Q: What does harmonic transition-state theory on RPBE//rev-vdW-DF2 give for the decomposition step of surface-bound cyclic CH(O)CHCH₂CHCHCH to cyclic CH(O)CHCHCHCHCH plus adsorbed H on Ir(111)?
A: The log10 of the forward rate constant in s⁻¹ (200 °C) is 6.6, the log10 of the forward rate constant in s⁻¹ (300 °C) is 7.8, the log10 of the forward rate constant in s⁻¹ (400 °C) is 8.7 and the log10 of the backward rate constant in s⁻¹ (300 °C, per site at unit coverages) is 4.9.

Task: estimate the harmonic transition-state theory on RPBE//rev-vdW-DF2 result for the reaction HI* + O* → OH* + I* on Si-terminated IrSi(011) (axes b < a < c).
Answer: log10 of the forward rate constant in s⁻¹ (200 °C, per site at unit coverages) 11.4, log10 of the forward rate constant in s⁻¹ (300 °C, per site at unit coverages) 11.7, log10 of the forward rate constant in s⁻¹ (400 °C, per site at unit coverages) 11.8 and log10 of the backward rate constant in s⁻¹ (300 °C, per site at unit coverages) -10.4

Q: What does harmonic transition-state theory on r²SCAN+rVV10//rev-vdW-DF2 give for the dissociation of adsorbed CH₃C(CH)CC(CH₂)CH₃ into adsorbed CH₃C(CH)CC(CH)CH₃ and H on Ru(101̄1) (remark: the same calculation in rev-vdW-DF2 missed its lab check on barriers)?
A: The log10 of the forward rate constant in s⁻¹ (200 °C) is 9.6, the log10 of the forward rate constant in s⁻¹ (300 °C) is 10.3, the log10 of the forward rate constant in s⁻¹ (400 °C) is 10.8 and the log10 of the backward rate constant in s⁻¹ (300 °C, per site at unit coverages) is 5.2.

Task: estimate the harmonic transition-state theory on rev-vdW-DF2 result for conversion of surface-bound cyclo[C(CCH₂)CHCH(O)CHCHCH] to cyclo[C(CCH)CHCH(O)CHCHCH] by O adatoms, with OH* as co-product, on Mo(111) (remark: this method missed its lab check on barriers).
Answer: log10 of the forward rate constant in s⁻¹ (200 °C, per site at unit coverages) 4.3, log10 of the forward rate constant in s⁻¹ (300 °C, per site at unit coverages) 5.8, log10 of the forward rate constant in s⁻¹ (400 °C, per site at unit coverages) 6.9 and log10 of the backward rate constant in s⁻¹ (300 °C, per site at unit coverages) 7.3

Q: What does harmonic transition-state theory on rev-vdW-DF2 give for the elementary step Ta(NH₃)Br₂* → Ta(NH₂)Br₂* + H* on the N-terminated (101̄1) surface of ε-phase TaN (remark: this method missed its lab check on barriers)?
A: The log10 of the forward rate constant in s⁻¹ (200 °C) is 3.5, the log10 of the forward rate constant in s⁻¹ (300 °C) is 4.9, the log10 of the forward rate constant in s⁻¹ (400 °C) is 5.9 and the log10 of the backward rate constant in s⁻¹ (300 °C, per site at unit coverages) is -6.1.

Task: estimate the harmonic transition-state theory on RPBE//rev-vdW-DF2 result for CHCHCHCHC(ads) → CCHCHCHC(ads) + H(ads) on Al-terminated θ-phase CuAl₂(001).
Answer: log10 of the forward rate constant in s⁻¹ (200 °C) 5.5, log10 of the forward rate constant in s⁻¹ (300 °C) 6.9, log10 of the forward rate constant in s⁻¹ (400 °C) 7.9 and log10 of the backward rate constant in s⁻¹ (300 °C, per site at unit coverages) 5.5

Task: estimate the harmonic transition-state theory on r²SCAN+rVV10//rev-vdW-DF2 result for CH₂NH* → CHNH* + H* on the Ni/Si-terminated NiSi(010) surface (lattice parameters b < a < c) (remark: the same calculation in rev-vdW-DF2 missed its lab check on barriers).
Answer: log10 of the forward rate constant in s⁻¹ (200 °C) 3.3, log10 of the forward rate constant in s⁻¹ (300 °C) 5.1, log10 of the forward rate constant in s⁻¹ (400 °C) 6.4, log10 of the backward rate constant in s⁻¹ (300 °C, per site at unit coverages) 6.3 and log10 of the reaction probability per collision from the gas (300 °C) 0.0

Q: What does harmonic transition-state theory on RPBE//rev-vdW-DF2 give for the CH₃NC(CH₃)N* + O* → CH₃C(N)NCH₂* + OH* step on the (111) surface of Cu?
A: The log10 of the forward rate constant in s⁻¹ (200 °C, per site at unit coverages) is 3.6, the log10 of the forward rate constant in s⁻¹ (300 °C, per site at unit coverages) is 5.1, the log10 of the forward rate constant in s⁻¹ (400 °C, per site at unit coverages) is 6.1 and the log10 of the backward rate constant in s⁻¹ (300 °C, per site at unit coverages) is 7.5.

Q: What does harmonic transition-state theory on rev-vdW-DF2 give for the dissociation of adsorbed CH₃C(C)N into adsorbed CH₃CC and N on Co(0001) (remark: this method missed its lab check on barriers)?
A: The log10 of the forward rate constant in s⁻¹ (200 °C) is 4.1, the log10 of the forward rate constant in s⁻¹ (300 °C) is 5.8, the log10 of the forward rate constant in s⁻¹ (400 °C) is 6.9 and the log10 of the backward rate constant in s⁻¹ (300 °C, per site at unit coverages) is 2.7.

Task: estimate the harmonic transition-state theory on optB88-vdW//rev-vdW-DF2 result for the reaction Ni(tmeda)Cl* → NiCl* + tmeda* on Ni-terminated δ-Ni2Si(100) (axes b < a < c) (tmeda: tetramethylethylenediamine) (remark: the same calculation in rev-vdW-DF2 missed its lab check on barriers; the barrier may be far too high, as the path may not begin at the reactant's lowest pose).
Answer: log10 of the forward rate constant in s⁻¹ (200 °C) 8.4, log10 of the forward rate constant in s⁻¹ (300 °C) 9.2, log10 of the forward rate constant in s⁻¹ (400 °C) 9.8 and log10 of the backward rate constant in s⁻¹ (300 °C, per site at unit coverages) 5.5

Q: What does harmonic transition-state theory on RPBE//rev-vdW-DF2 give for H atom transfer from adsorbed HCHO to the Al-terminated Al₃Ti(110) surface, leaving HCO*?
A: The log10 of the forward rate constant in s⁻¹ (200 °C) is 5.5, the log10 of the forward rate constant in s⁻¹ (300 °C) is 6.9, the log10 of the forward rate constant in s⁻¹ (400 °C) is 7.9, the log10 of the backward rate constant in s⁻¹ (300 °C, per site at unit coverages) is 10.2 and the log10 of the reaction probability per collision from the gas (300 °C) is -3.9.

Q: What does harmonic transition-state theory on optB88-vdW//rev-vdW-DF2 give for H atom transfer from adsorbed CH₃O to the Al-terminated Al₃Ta(110) surface, leaving HCHO* (remark: the same calculation in rev-vdW-DF2 missed its lab check on barriers)?
A: The log10 of the forward rate constant in s⁻¹ (200 °C) is -7.4, the log10 of the forward rate constant in s⁻¹ (300 °C) is -4.0, the log10 of the forward rate constant in s⁻¹ (400 °C) is -1.6 and the log10 of the backward rate constant in s⁻¹ (300 °C, per site at unit coverages) is 6.6.

Q: What does harmonic transition-state theory on rev-vdW-DF2 give for the reaction CH2CH* → CH2* + CH* on Mo/N-terminated β-Mo2N(001) (remark: this method missed its lab check on barriers)?
A: The log10 of the forward rate constant in s⁻¹ (200 °C) is 4.7, the log10 of the forward rate constant in s⁻¹ (300 °C) is 6.1, the log10 of the forward rate constant in s⁻¹ (400 °C) is 7.1 and the log10 of the backward rate constant in s⁻¹ (300 °C, per site at unit coverages) is 0.6.

Task: estimate the harmonic transition-state theory on rev-vdW-DF2 result for the reaction Co(tmeda)Cl2* → Co(CH3N(CH3)CH2CHN(CH3)CH3)Cl2* + H* on Si-terminated CoSi2(111) (tmeda: tetramethylethylenediamine) (remark: this method missed its lab check on barriers; the path may rise further; the barrier may be too low, as DFT didn't follow the whole path; only an estimate, as no saddle converged).
Answer: log10 of the forward rate constant in s⁻¹ (200 °C) -4.4, log10 of the forward rate constant in s⁻¹ (300 °C) -1.8, log10 of the forward rate constant in s⁻¹ (400 °C) 0.1 and log10 of the reaction probability per collision from the gas (300 °C) -2.8

Task: estimate the harmonic transition-state theory on rev-vdW-DF2 result for H transfer to the surface, AlH₃(N(CH₃)₃)* → AlH₂(N(CH₃)₃)* + H*, on Al-terminated RuAl(100) (remark: this method missed its lab check on barriers).
Answer: log10 of the forward rate constant in s⁻¹ (200 °C) 4.6, log10 of the forward rate constant in s⁻¹ (300 °C) 6.1, log10 of the forward rate constant in s⁻¹ (400 °C) 7.2, log10 of the backward rate constant in s⁻¹ (300 °C, per site at unit coverages) 11.2 and log10 of the reaction probability per collision from the gas (300 °C) 0.0

Q: What does harmonic transition-state theory on RPBE//rev-vdW-DF2 give for the surface reaction AlH₃_ads → AlH₂_ads + H_ads on Al₃Sc(111), Al/Sc termination?
A: The log10 of the forward rate constant in s⁻¹ (200 °C) is 13.0, the log10 of the forward rate constant in s⁻¹ (300 °C) is 13.0, the log10 of the forward rate constant in s⁻¹ (400 °C) is 13.0, the log10 of the backward rate constant in s⁻¹ (300 °C, per site at unit coverages) is 9.9 and the log10 of the reaction probability per collision from the gas (300 °C) is 0.0.

Task: estimate the harmonic transition-state theory on RPBE//rev-vdW-DF2 result for the reaction Ir(cyclo[C(CHCH3)CHCHCHCH])* → Ir* + cyclo[C(CHCH3)CHCHCHCH]* on Al/Ir-terminated IrAl(110) (remark: a much lower path may exist).
Answer: log10 of the forward rate constant in s⁻¹ (200 °C) -4.7, log10 of the forward rate constant in s⁻¹ (300 °C) -1.5, log10 of the forward rate constant in s⁻¹ (400 °C) 0.7 and log10 of the backward rate constant in s⁻¹ (300 °C, per site at unit coverages) 4.7

Q: What does harmonic transition-state theory on optB88-vdW//rev-vdW-DF2 give for the dissociation of Al(acac)* into Al* and acac* on Ni(111) (acac: acetylacetonate) (remark: the same calculation in rev-vdW-DF2 missed its lab check on barriers)?
A: The log10 of the forward rate constant in s⁻¹ (200 °C) is -7.4, the log10 of the forward rate constant in s⁻¹ (300 °C) is -4.1, the log10 of the forward rate constant in s⁻¹ (400 °C) is -1.8 and the log10 of the backward rate constant in s⁻¹ (300 °C, per site at unit coverages) is 11.2.

Task: estimate the harmonic transition-state theory on RPBE//rev-vdW-DF2 result for *SiBr₂ → *SiBr + *Br on t-MoSi₂(112) (tetragonal phase, Si-terminated).
Answer: log10 of the forward rate constant in s⁻¹ (200 °C) 10.5, log10 of the forward rate constant in s⁻¹ (300 °C) 10.8, log10 of the forward rate constant in s⁻¹ (400 °C) 11.0 and log10 of the reaction probability per collision from the gas (300 °C) 0.0

Task: estimate the harmonic transition-state theory on r²SCAN+rVV10//rev-vdW-DF2 result for the dissociation of adsorbed CH₃C(O)CHCHCHCH into adsorbed CH₂C(O)CHCHCHCH and H on Rh(111) (remark: the same calculation in rev-vdW-DF2 missed its lab check on barriers; the slab's lower magnetic state isn't used).
Answer: log10 of the forward rate constant in s⁻¹ (200 °C) 9.4, log10 of the forward rate constant in s⁻¹ (300 °C) 10.0, log10 of the forward rate constant in s⁻¹ (400 °C) 10.5 and log10 of the backward rate constant in s⁻¹ (300 °C, per site at unit coverages) 6.4

Task: estimate the harmonic transition-state theory on RPBE//rev-vdW-DF2 result for SiHCH₃* → CH₃* + SiH* on Si-terminated TaSi₂(101̄2) (remark: the surface itself rearranges).
Answer: log10 of the forward rate constant in s⁻¹ (200 °C) -1.0, log10 of the forward rate constant in s⁻¹ (300 °C) 1.3 and log10 of the forward rate constant in s⁻¹ (400 °C) 3.0

Task: estimate the harmonic transition-state theory on optB88-vdW//rev-vdW-DF2 result for the reaction CoCp2* → Co(cyclo[CCHCHCHCH])(Cp)* + H* on Al/Co-terminated CoAl(110) (remark: the same calculation in rev-vdW-DF2 missed its lab check on barriers; the program warned about an electronic state).
Answer: log10 of the forward rate constant in s⁻¹ (200 °C) 12.7, log10 of the forward rate constant in s⁻¹ (300 °C) 12.9 and log10 of the forward rate constant in s⁻¹ (400 °C) 13.0

Q: What does harmonic transition-state theory on r²SCAN+rVV10//rev-vdW-DF2 give for the reaction Ti(CH3CH(CH3)O)4* + H* → Ti(CH3CH(CH3)O)3* + CH3CH(CH3)OH* on Si-terminated C54-TiSi2(111) (remark: the same calculation in rev-vdW-DF2 missed its lab check on barriers; the saddle is only one stage's, and another may be higher; DFT didn't follow the whole path)?
A: The log10 of the forward rate constant in s⁻¹ (200 °C, per site at unit coverages) is -5.5, the log10 of the forward rate constant in s⁻¹ (300 °C, per site at unit coverages) is -2.1, the log10 of the forward rate constant in s⁻¹ (400 °C, per site at unit coverages) is 0.2 and the log10 of the backward rate constant in s⁻¹ (300 °C, per site at unit coverages) is 3.5.

Task: estimate the harmonic transition-state theory on r²SCAN+rVV10//rev-vdW-DF2 result for Cl atom transfer from adsorbed SiCl₂ to the Si-terminated Mo₃Si(110) surface, leaving SiCl* (remark: the same calculation in rev-vdW-DF2 missed its lab check on barriers).
Answer: log10 of the forward rate constant in s⁻¹ (200 °C) 7.8, log10 of the forward rate constant in s⁻¹ (300 °C) 8.7, log10 of the forward rate constant in s⁻¹ (400 °C) 9.3, log10 of the backward rate constant in s⁻¹ (300 °C, per site at unit coverages) 8.2 and log10 of the reaction probability per collision from the gas (300 °C) 0.0

Task: estimate the harmonic transition-state theory on rev-vdW-DF2 result for the reaction Ti(N(CH3)2)* + H* → Ti* + HN(CH3)2* on N/Ti-terminated TiN(100) (remark: this method missed its lab check on barriers; the saddle is only one stage's, and another may be higher; DFT didn't follow the whole path).
Answer: log10 of the forward rate constant in s⁻¹ (200 °C, per site at unit coverages) -1.2, log10 of the forward rate constant in s⁻¹ (300 °C, per site at unit coverages) 1.5, log10 of the forward rate constant in s⁻¹ (400 °C, per site at unit coverages) 3.4 and log10 of the backward rate constant in s⁻¹ (300 °C, per site at unit coverages) 7.9

Task: estimate the harmonic transition-state theory on rev-vdW-DF2 result for the reaction Ni(CH2CHCH2)(Cp)* → Ni(CH2CHCH)(Cp)* + H* on Al/Ni-terminated NiAl(110) precovered with 2.1 CH2CHCH2 per nm² (surface cell area 0.94 nm²) (remark: this method missed its lab check on clean surfaces' barriers; may be too fast, as any rise to the separated fragments isn't counted).
Answer: log10 of the forward rate constant in s⁻¹ (200 °C) 0.4, log10 of the forward rate constant in s⁻¹ (300 °C) 2.6, log10 of the forward rate constant in s⁻¹ (400 °C) 4.1 and log10 of the reaction probability per collision from the gas (300 °C, if the layer doesn't block it) -8.9